First-principles data

According to DFT-LDA, orthorhombic Zr2HfSiO8 [Amm2, no. 38] has an electron effective mass of 0.80 m_e.

According to DFT (PBEsol), TaNbO5 [P21/m] (-0.8% biaxial strain in the (001) plane) has an electron effective mass of 0.56 m_e.

At the PBEsol+U level, monoclinic sodium chromium oxide (NaCrO2) [C2/m, no. 12] shows an electron effective mass of 1.01 m_e.

According to DFT (PBE), nitratine (NaNO3) [R-3c] (-0.75% biaxial strain in the (11-20) plane) (remark: doubtful: the differences between the cells may be largely numerical noise or rounding) has an electron effective mass of 2.43 m_e.

According to DFT (PBE), rhombohedral NbTaLi2O6 [R-3, no. 148] has an electron effective mass of 0.63 m_e.

At the PBE+D3(BJ) level, hexagonal ordered GaSe0.75S0.25 [P-6m2, no. 187] shows an electron effective mass of 0.16 m_e.

According to DFT (r2SCAN), cinnabar (mercury(II) sulfide) has an electron effective mass of 0.54 m_e. As measured, HgS (β, F-43m) has an electron mass of 0.028 m_e.

At the DFT (PBE) level, rhombohedral FeBi2ScO6 [R3, no. 146] (remark: doubtful) shows an electron effective mass of 3.78 m_e.

At the DFT (PBEsol) level, rhombohedral Zr2HgCdS6 [R32, no. 155] shows an electron effective mass of 0.39 m_e.

At the r²SCAN+SOC level, monoclinic Al2GaAsSb2 [Cm, no. 8] shows an electron effective mass of 0.20 m_e.

At the DFT (PBEsol) level, monoclinic Al3GaZn2O8 [Cm, no. 8] (+2.4% biaxial strain in the (100) plane, other dimensions held) shows an electron effective mass of 0.28 m_e.

At the DFT (PBEsol) level, orthorhombic Hf2GaLiO6 [Pmm2, no. 25] shows an electron effective mass of 0.54 m_e.

At the GLLB-SC level, Ga3AlPAs3 [Amm2] (+1.6% uniaxial strain along [010]) shows an electron effective mass of 0.07 m_e.

According to WC, trigonal Pb2GeS2Se [P3m1, no. 156] has an electron effective mass of 0.21 m_e.

According to DFT-LDA, tetragonal BiMnNa [P4/nmm, no. 129] (-1.5% biaxial strain in the (110) plane) (remark: doubtful: the gap is so narrow that the bands may be inverted) has an electron effective mass of 1.25 m_e.

According to RPBE, trigonal ordered AlP0.5As0.5 [P3m1, no. 156] (+1% uniaxial strain along [0001]) has an electron effective mass of 0.35 m_e.